Calculations on orthorhombic SrZrO$_3$ (strontium zirconium trioxide) (space group Pnma, No. 62) (-3% uniaxial strain along [010], other dimensions held) with DFT-r2SCAN yield a mean electron effective mass of 0.68 electron masses.
With DFT-PBE, we obtain for rhombohedral GeSnSSe (space group R3m, No. 160) a mean electron effective mass of 0.16 electron masses.
With DFT-PBEsol, we obtain for BaPbTi2O6 (space group Pmm2) (+1% uniaxial strain along [001]) (remark: doubtful) a mean electron effective mass of 0.69 electron masses.
With DFT-PBEsol, we obtain for monoclinic InAl$_5$N$_6$ (space group Cm, No. 8) (-1.5% uniaxial strain along [100]) a mean electron effective mass of 0.29 electron masses.
With DFT-PBEsol, we obtain for trigonal LaLuO$_3$ (lanthanum lutetium oxide) (space group P3m1, No. 156) a mean electron effective mass of 1.10 electron masses.
Calculations on ordered In0.5Ga0.5AlO3 (space group R3, #146) (-2.4% biaxial strain in the (0001) plane) with SCAN yield a mean electron effective mass of 0.34 electron masses.
With GFN1-xTB (tight binding), we obtain for titanium(IV) oxide-B (remark: doubtful) a mean electron effective mass of 2.44 electron masses. Measurements on TiO2 (anatase, I41/amd) find an electron mass of 1 m_e (smallest effective mass, slightly oxygen-deficient).
Calculations on tetragonal BaSnTi$_2$O$_6$ (space group P4/mmm, No. 123) with DFT-PBEsol (remark: doubtful) yield a mean electron effective mass of 0.61 electron masses.
Calculations on orthorhombic LiMnAsO$_4$ (lithium manganese arsenate) (space group Pnma, No. 62) (+1% uniaxial strain along [001]) with DFT-PBE (remark: not the ground state) yield a mean electron effective mass of 0.42 electron masses.
Calculations on tetragonal Na$_2$MnF$_4$ (space group I4/mmm, No. 139) with DFT (LDA) yield a mean electron effective mass of 0.56 electron masses.
Calculations on a sheet of CPH$_6$F with DFT-r2SCAN yield a mean electron effective mass of 0.82 electron masses.
Calculations on InAlO3 (space group R32) (-0.75% biaxial strain in the (11-20) plane) with DFT-PBE yield a mean electron effective mass of 0.26 electron masses.
Calculations on cubic VCoSi (space group F-43m, No. 216) with DFT-PBEsol yield a mean electron effective mass of 0.33 electron masses.
Calculations on orthorhombic caustic soda (-0.5% uniaxial strain along [100]) with DFT-PBE yield a mean electron effective mass of 0.50 electron masses.
With AM05, we obtain for cubic Ba$_2$AlNbO$_6$ (barium aluminum niobate) (space group Fm-3m, No. 225) (remark: doubtful) a mean electron effective mass of 0.94 electron masses.
With DFT-PBEsol, we obtain for Ca2MgZn3O6 (space group R3) (-1% biaxial strain in the (0001) plane) a mean electron effective mass of 0.25 electron masses.
With DFT-PBEsol, we obtain for Ta2O5 (space group Pmmn) (-0.5% biaxial strain in the (100) plane) a mean electron effective mass of 0.40 electron masses.
Calculations on monoclinic Ge$_4$SSe$_2$Te (space group Cm, No. 8) with PBE+D2 yield a mean electron effective mass of 0.23 electron masses.
With DFT-PBEsol, we obtain for cubic KBaTiNbO$_6$ (space group F-43m, No. 216) a mean electron effective mass of 0.47 electron masses.
Calculations on hexagonal WMoSe$_2$Te$_2$ (space group P-6m2, No. 187) (+2.25% uniaxial strain along [1-100], other dimensions held) with rVV10 yield a mean electron effective mass of 0.49 electron masses.
Calculations on monoclinic InSc$_5$N$_6$ (space group Cm, No. 8) with mBJ yield a mean electron effective mass of 0.72 electron masses.
Calculations on monoclinic Ge$_2$SiN$_4$ (space group Cc, No. 9) with DFT-PBE yield a mean electron effective mass of 0.30 electron masses.
With DFT-PBEsol, we obtain for orthorhombic In$_2$VPO$_8$ (space group Amm2, No. 38) (+3.6% biaxial strain in the (001) plane) a mean electron effective mass of 0.54 electron masses.
With rev-vdW-DF2, we obtain for monoclinic SnGe$_3$SSe$_3$ (space group Pm, No. 6) (at 4 GPa) (remark: doubtful: the gap is so narrow that the bands may be inverted) a mean electron effective mass of 0.17 electron masses.